crystal	symmetry	case	functional	result	lab value
FeLaC₂	Amm2, No. 38	-	r²SCAN	theoretical bandgap 0.0 eV	-
IrYH₆	R3̄m, No. 166	-	HSE	theoretical bandgap 3.0 eV	-
CuAu-ordered Ga2AsP	P-4m2	-	HSE	theoretical direct gap Eg^dir 1.90 eV; ρ 4.71 g/cm³; decomposition energy ΔEd (compound minus competing phases) 9 meV per atom	GaP0.5As0.5 (alloy, F-43m): smallest direct gap = 2.04 eV (polycrystal, 1e+17 carriers per cm³, 300 K, electroreflectance)
ZnSnP₂ (zinc tin phosphide)	Pmc2₁, No. 26	-	r²SCAN+rVV10	ρ 4.57 g/cm³; decomposition energy ΔEd (compound minus competing phases) 10 meV per atom; cohesive energy 3.32 eV/atom	ZnSnP2 (chalcopyrite, I-42d): density = 4.53 g/cm³ (from lattice constants)
Al₄Be₃LiB₄	P4̄3m, No. 215	spin-orbit: if heavy	isotropic Eliashberg theory in r²SCAN	r2SCAN superconducting transition temperature from isotropic Eliashberg theory including any spin-orbit correction 0.0 K	-
ZnMgTeSe	R3m, No. 160	temperature: 300	Boltzmann equation in PET-MAD, on a structure that the potential relaxed and DFT didn't	wave-like tunneling fraction of κL at 300 K from the Boltzmann transport equation with a machine learning potential 0.46 %; relative contribution of four-phonon processes to the scattering of heat-carrying modes at 300 K, from the Boltzmann transport equation with a machine-learned potential 16.5 %; κ-weighted median phonon MFP (MLIP, BTE, 300 K) 129.0 nm; a-axis lattice thermal conductivity at 300 K (BTE, machine-learned potential) 16.32 W/m·K; κ_lat along the b axis at 300 K from the phonon Boltzmann equation with a machine-learned potential 16.32 W/m·K; phonon thermal conductivity along the c axis at 300 K from the BTE with an ML potential 12.67 W/m·K	-
Fe₃Ta₂HfSb₃	Imm2, No. 44	wavelength: 827, thickness: 10	r²SCAN	color coordinate b* -2; C* value in CIELAB colour space 3; flat-surface solar absorptance 56 %; luminous transmittance in daylight (10 nm film) 19 %; hyperbolic window width ΔE 0.00 eV; reflectance contrast between polarisations at 827 nm 3 points	-
AcMgCdAl2	I-4m2	-	r²SCAN	ρ 5.62 g/cm³; decomposition energy ΔEd (compound minus competing phases) -8 meV per atom; cohesive energy 3.05 eV/atom; density of states at the Fermi level 0.29 per eV per atom	-